First-principles data

Ti3VC2N2 (space group R-3m)
functional: r2SCAN meta-GGA
G-modulus: 212 GPa
Young's modulus: 513 GPa

SmScSi (space group P4/nmm)
functional: DFT (PBE)
G-modulus: 40 GPa
Young's modulus: 101 GPa

EuTa₂O₆ (space group P4/mmm)
functional: DFT (PBE)
G-modulus: 89.3 GPa
Young's modulus: 233 GPa

LiB₃ (space group R3̄m)
functional: r2SCAN meta-GGA
G-modulus: 79 GPa
Young's modulus: 197 GPa

Th₂MgC₂Cl₂ (space group R3̄m)
functional: r²SCAN+rVV10
G-modulus: 21 GPa
Young's modulus: 54 GPa

Zr₃Be₅Zn (space group Cm)
functional: r2SCAN meta-GGA
G-modulus: 92 GPa
Young's modulus: 221 GPa

Li₂IrSb (space group F4̄3m)
functional: r2SCAN meta-GGA
G-modulus: 37 GPa
Young's modulus: 100 GPa

B2 ScAg (space group Pm-3m)
functional: DFT (PBE)
G-modulus: 31.4 GPa
Young's modulus: 83 GPa